Simulation summary

Crystal	Space group	Method	Remark	Result
rhombohedral K2Pb(BO3)2	R-3m	r²SCAN	-	ab-plane effective electron mass 0.30 m_0; conduction-band effective mass along c 0.81 m_0
hexagonal MgAu2Al intermetallic	P6_3/mmc	r²SCAN	-	Au 5d PDOS per atom integrated over occupied states 9.7; centroid of the occupied Au 5d PDOS (E_F = 0) -5.47 eV; Al 3p PDOS per atom integrated over occupied states 2.7; centroid of the occupied Al 3p PDOS (E_F = 0) -3.83 eV
monoclinic Sc6GaAs2Se3	C2/m	r²SCAN	-	Drude plasma energy ħΩ_p 3.01 eV; RMS Fermi velocity 4.89 ×10⁵ m/s; product of resistivity and mean free path 28.7 ×10⁻¹⁶ Ω m²; lowest plasma frequency ω_p 2.74 eV; largest intraband plasma frequency 3.15 eV; product of bulk resistivity and mean free path (ρ_0λ) along the optimal axis 25.5 ×10⁻¹⁶ Ω m²
monoclinic C10H18O7	P2_1	r2SCAN + SOC	-	hole-band spin splitting 1 meV; energy separation of the spin-split conduction bands 0.00 meV
monoclinic Ba2Pt2Au intermetallic	C2/c	r²SCAN	-	interband part of Im ε(ω) at a photon energy of 0.5 eV 21; interband part of Im ε(ω) at a photon energy of 0.75 eV 23; interband part of Im ε(ω) at a photon energy of 1 eV 24; interband part of Im ε(ω) at a photon energy of 1.25 eV 18; interband part of Im ε(ω) at a photon energy of 1.5 eV 15; interband part of Im ε(ω) at a photon energy of 2 eV 14
Sc2PtAg	P4/mmm	r²SCAN	-	unscreened Drude plasma energy 5.69 eV; unscreened plasma energy (minimum over polarisation directions) 5.50 eV; lowest plasmon energy 11.94 eV; plasmonic quality factor −ε_1/ε_2 at 633 nm 0.77; solar absorptance of an opaque sample 40 %; daylight transmittance of a 10 nm film 57 %
rhombohedral HfH2S	R3m	r²SCAN	-	E_hull 0.0 meV per atom; cohesive energy (E_coh) 4.50 eV/atom; mass density 8.06 g cm⁻³; ΔE_f with SOC -0.996 eV/atom
tetragonal copper beryllium gallium selenide (CuBe2GaSe4)	I-42m	r2SCAN shifted to the HSE06 gap	-	absorption threshold for vertical transitions at α = 1 μm⁻¹ 2.86 eV; calculated onset energy in excess of the band gap E_g 0.08 eV; absorption threshold for vertical transitions at α = 10 μm⁻¹ 3.41 eV; direct-transition absorption coefficient α(589 nm) 0.00 per μm; ideal PCE at 0.5 μm absorber thickness (direct transitions only) 5.9 %
La2AlSe	Cmcm	r2SCAN+rVV10	-	reflectivity at 450 nm 38 %; reflectivity at 550 nm 40 %; reflectivity at 633 nm 44 %; reflectivity at 650 nm 45 %
monoclinic manganese platinum sulfide (Mn2PtS6)	C2/m	r2SCAN+rVV10	-	C46 23.2 GPa
orthorhombic CaVSi4O11	Pna2_1	r2SCAN+U	-	avg. Bader charge (Ca) 1.65 e; avg. Bader charge (V) 2.12 e; avg. Bader charge (Si) 3.34 e; avg. Bader charge (O) -1.56 e
ZrTi2Ta	P4/mmm	r²SCAN	With all its spins parallel, the crystal lies 79 meV per spin above this order in r2SCAN, which is far less than in the model. So its spins don't follow the model, and none of these values can be relied on	average titanium spin moment with its induced spin polarisation included 1.89 μ_B
C12H12FNO3	P-1	r2SCAN+rVV10	-	avg. Bader charge (C) 0.36 e; avg. Bader charge (H) 0.11 e; avg. Bader charge (O) -1.20 e; avg. Bader charge (N) -1.36 e; avg. Bader charge (F) -0.69 e
BaMg5In2	Immm	r²SCAN	-	C11 60.5 GPa; C12 18.5 GPa; C13 24.7 GPa; C22 76.1 GPa; C23 13.9 GPa; C33 73.7 GPa
orthorhombic Ru2CuAl3 intermetallic	Cmmm	r²SCAN	-	bulk modulus B_0 190 GPa
orthorhombic ScPd2Au intermetallic	Pmmn	r²SCAN	-	shear elastic modulus 47.4 GPa; Young's modulus E 129 GPa; Poisson's ratio ν 0.36; mass density 11.4 g cm⁻³; incompressibility K 152 GPa; universal anisotropy index A^U 0.36